Computed values

compound	space group	system	functional	remark	result
NiPd3Co2	P3m1	(11-20) slab, 6.6 Å film	HSE06 hybrid DFT	doubtful: it includes the strain energy of another functional's geometry	surface energy per unit area 1.5 J/m²
ZnCuScMg	F-43m	(110) slab, 6.8 Å film	r2SCAN meta-GGA	-	D(E) averaged from about 0.2 eV below to about 0.2 eV above EF 0.636 states/eV per atom
Tl2YLaS4	P2/m	neutral La antisite on the Tl site (La_Tl) (site 1 of 2), 32-atom cell	DD-r2SCANH	doubtful: the moment doesn't fit the electron count, so bands are partly filled on this k-mesh	calculated width of the largest electronic gap close to EF 1.941 eV; calculated energy gap between occupied and unoccupied states 0.000 eV; total spin magnetic moment of the cell 1 μ_B; largest single-site spin moment (m_max) 0.331 μ_B
CuAuY2Si2	P-6m2	Ni at the Cu position (Ni_Cu), 1 in 4	SOGGA	-	substitution energy E_sub -0.4 eV
huanzalaite (WMgO4)	-	Mn at the W position (Mn_W), 1 in 4	DFT (PBEsol)	-	total spin magnetic moment of the cell 1 μ_B; largest single-site spin moment (m_max) 0.858 μ_B
β-Cr2N	P-31m	Al at the Cr position (Al_Cr), 1 in 18	DFT-LDA	-	D(E) averaged from about 0.4 eV below to about 0.4 eV above EF 1.015 states/eV per atom
Ca2Pd6Sb	C2/m	(100) surface, 4.7 Å film	DFT (PBEsol)	-	vacuum work function 4.0 eV
Co5AlNb2	C222	-	r2SCAN meta-GGA	-	D(E) averaged from about 0.4 eV below to about 0.4 eV above EF 0.711 states/eV per atom; spin polarisation in the vicinity of the Fermi level -32.17 %; largest single-site spin moment (m_max) 1.554 μ_B; alloy formation enthalpy from the I4/mmm parent compounds NbAl3 and NbCo3 -5.991 meV per atom
Pd4Te	P-42_1c	(001) slab, 14.4 Å film	r2SCAN+SOC	-	calculated electronic band gap 0.0 eV
AuRu4Sc5	P4/mmm	(110) slab, 6.8 Å film	r2SCAN meta-GGA	-	surface energy per unit area 2.0 J/m²
NiIrSe4	C2/m	two-dimensional crystal, 3 layers	HSE06+D3(BJ)	-	D(E) averaged from about 0.2 eV below to about 0.2 eV above EF 0.391 states/eV per atom
MnPtSe4	P2/m	-	HSE06 hybrid DFT	-	largest single-site spin moment (m_max) 3.815 μ_B
Nb3HfCa4N8	R-3m	neutral Nb antisite on the Ca site (Nb_Ca) (site 1 of 2), 32-atom cell, from the pure elements	mBEEF	doubtful: it includes the strain energy of another functional's geometry	formation energy 1.6 eV
Pd2YbSi	Pnma	(010) slab, 3.4 Å film	optPBE-vdW	doubtful	D(E) averaged from about 0.2 eV below to about 0.2 eV above EF 0.743 states/eV per atom
AlCu3Ag4	R3m	Au at the Ag position (Au_Ag) (site 1 of 4), 1 in 16	r2SCAN+SOC	doubtful: it includes the strain energy of another functional's geometry	substitution energy E_sub -0.3 eV
HgKSe	C2/m	(001) slab, 21.7 Å film	r2SCAN meta-GGA	-	calculated direct gap Eg,dir 1.136 eV